Compound, Space group, Theory, CIELAB lightness, a* value, b* (CIELAB color), C*
Ni₉CaSi₃, C2/m, r2SCAN, 82, 0.00, 5, 5
LaY3Al8, R3m, r2SCAN, 83, -1, 5, 5
GaIn₅Mg₄, P4/mmm, r2SCAN, 95, 0.00, 1, 1
NiTa₄Ge, I422, r2SCAN, 75, 2, -1, 2